Calculated properties

* Ca3MgNp2N6 [C2/m]: r2SCAN shifted to the HSE06 gap refractive index in the long-wavelength limit 2.59, clamped-ion dielectric permittivity ε(∞) 6.71, refractive index at 589 nm 2.76, birefringence in the long-wavelength limit 0.323, optical birefringence at 589 nm 0.340, direct absorption onset at α = 1 μm⁻¹ 1.74 eV